Calculated properties

With GFN1-xTB (tight binding), we obtain for Nb2WSe4S2 (space group Cm) a density of states within about 0.4 eV of the Fermi level of 0.677 states/eV per atom.
With HSE06 hybrid DFT, we obtain for BaCu4P2 (space group R-3m) a density of states within about 0.4 eV of the Fermi level of 0.129 states/eV per atom.
With HSE06 hybrid DFT, we obtain for Pt3Cu16Au2Zn3 (space group P1) (closely spaced dopants) a density of states within about 0.4 eV of the Fermi level of 0.258 states/eV per atom.
With HSE12, we obtain for the neutral V_Se defect (site 1 of 5) in a sheet of NbMo2SSe5 (supercell of 27 atoms) a density of states within about 0.4 eV of the Fermi level of 0.202 states/eV per atom.
With HSEsol, we obtain for Ir2Rh9Pt (space group P4/mmm) a density of states within about 0.4 eV of the Fermi level of 0.917 states/eV per atom.
With r2SCAN meta-GGA, we obtain for the neutral V_Rb defect in Rb2TcF6 (space group P-3m1) (supercell of 27 atoms) (remark: doubtful: the average over energy may be far from the value at the Fermi level itself, and can even change the other way) a density of states within about 0.4 eV of the Fermi level of 0.963 states/eV per atom.
Calculations on the neutral V_P defect (site 1 of 3) in Sr2CuNi3P4 (space group P-4m2) (supercell of 30 atoms) with r2SCAN meta-GGA yield a density of states within about 0.4 eV of the Fermi level of 0.483 states/eV per atom.
Calculations on Pd5Zn2Si (space group Pbam) with HISS yield a density of states within about 0.4 eV of the Fermi level of 0.205 states/eV per atom.
Calculations on the Ge_Si defect in Ti4Si2CN (space group P-3m1) (1-in-8 replacement) with DFT (PBEsol) yield a density of states within about 0.4 eV of the Fermi level of 0.411 states/eV per atom.
Calculations on the Pd_Co defect in ZrCo2BSi (space group I4mm) (1-in-10 replacement) with DFT (PBEsol) yield a density of states within about 0.4 eV of the Fermi level of 0.540 states/eV per atom.
Calculations on Sr2RuZnO6 (space group C2/m) with GAM yield a density of states within about 0.4 eV of the Fermi level of 0.343 states/eV per atom, a spin polarisation near the Fermi level of 87.74 % and a largest spin moment on one atom of 1.381 μB.
With HSE06 hybrid DFT, we obtain for the neutral O_i defect in SrPt3 (space group R-3m) (supercell of 36 atoms) a density of states within about 0.4 eV of the Fermi level of 0.410 states/eV per atom.
With HSE03, we obtain for the neutral V_N defect in Zr3PtN (space group Cmcm) (supercell of 30 atoms) a density of states within about 0.4 eV of the Fermi level of 0.486 states/eV per atom.
With r2SCAN meta-GGA, we obtain for the Zn_Co defect (next to 6 Co and 6 Ni) in Co5Ni3 (space group I-4m2) (1-in-20 replacement) a density of states within about 0.4 eV of the Fermi level of 0.864 states/eV per atom, a spin polarisation near the Fermi level of -68.70 %, a net spin moment of the cell of 42.71 μB and a largest spin moment on one atom of 1.985 μB.
Calculations on the Zr_Nb defect in Nb3Te4 (space group P6_3/m) (1-in-12 replacement) with r²SCAN+rVV10+SOC yield a density of states within about 0.4 eV of the Fermi level of 0.399 states/eV per atom.
When PuP (Fm-3m) is measured, the ordered moment is 0.71 μB (for Pu). Calculations on PuP (space group Fm-3m) with r2SCAN meta-GGA yield a density of states within about 0.4 eV of the Fermi level of 1.595 states/eV per atom, a spin polarisation near the Fermi level of 97.32 %, a highest zone-centre vibration of the computed cell of 242.7 cm⁻¹ and a largest spin moment on one atom of 4.692 μB.
With MS0, we obtain for the Zr_Hf defect in L21 HfNi2Al (1-in-8 replacement) a density of states within about 0.4 eV of the Fermi level of 0.659 states/eV per atom.
Calculations on the neutral Au_Sn defect (next to 1 Ag, 2 Au and 3 Pd) in Pd2AuAgSn4 (space group P2/m) (supercell of 32 atoms) with r2SCAN meta-GGA yield a density of states within about 0.4 eV of the Fermi level of 0.389 states/eV per atom.
With HSE06 hybrid DFT, we obtain for the Cu_Fe defect (site 3 of 3) in MnFe3B4 (space group Pmm2) (1-in-12 replacement) a density of states within about 0.4 eV of the Fermi level of 0.234 states/eV per atom, a spin polarisation near the Fermi level of -34.72 %, a net spin moment of the cell of 34.09 μB and a largest spin moment on one atom of 2.809 μB.
Calculations on Sc5PSe4 (space group I4/m) with HISS yield a density of states within about 0.4 eV of the Fermi level of 0.318 states/eV per atom.
Calculations on the neutral V_Y defect in YAlGe (space group I4/mmm) (supercell of 30 atoms) with r²SCAN+rVV10 yield a density of states within about 0.4 eV of the Fermi level of 0.358 states/eV per atom.
With HSE06 hybrid DFT, we obtain for Pt substituting for Rh in NbRh3 (space group Pm-3m) (3.7% Pt) a density of states within about 0.4 eV of the Fermi level of 0.386 states/eV per atom.
Calculations on Zr substituting for Hf (site 2 of 3) in Hf5TiC2N4 (space group C2/m) (10% Zr) with DFT (PBEsol) yield a density of states within about 0.4 eV of the Fermi level of 0.278 states/eV per atom.
Calculations on the Ag_Mg defect in BaMgCu2 (space group R-3m) (1-in-8 replacement) with optB88-vdW yield a density of states within about 0.4 eV of the Fermi level of 0.508 states/eV per atom.